DFT results

SiI3* on NiSi(010) (Ni/Si termination, cell with b < a < c); rev-vdW-DF2 (remark: an adsorbate has partly split; some starts fell apart, so it may be short-lived); shortest bond from adsorbate I to surface Ni: 2.61 Å; shortest bond from adsorbate Si to surface Si: 2.40 Å; shortest bond from adsorbate I to surface Si: 2.73 Å; longest I-Si bond length within the adsorbate: 3.06 Å